Simulation summary

Q: What does PBEsol+U+D4 give for BaMgOS (P63mc)?
A: The compression modulus is 60 GPa.